| Compound | Case | Functional | Remark | Base-10 logarithm of the per-site net rate in s⁻¹ at 150 °C, assuming no competing reactions | Base-10 logarithm of the per-site net rate in s⁻¹ at 250 °C, assuming no competing reactions | Base-10 logarithm of the per-site net rate in s⁻¹ at 350 °C, assuming no competing reactions |
|---|---|---|---|---|---|---|
| amorphous SiO₂ surface with an OH density of 4.1 nm⁻² | reaction O-H* + Hf(OiPr)4 → O-Hf(OiPr)3* + iPrOH (Hf(OiPr)4 = tetraisopropoxohafnium) at a full inhibitor layer of (dimethylamino)trimethylsilane (bound by SiMe3(NMe2) + H* → SiC3H9* + C2H7N; 2.8 per nm²), 1.45 nm² cell, gas at 10 Pa | transition-state theory on optB88-vdW//r2SCAN+rVV10 | not checked against measurements; one patch of a glass that a learned potential made; the slab has a lower form; with estimated vibrations | -8.4 | -8.0 | -7.8 |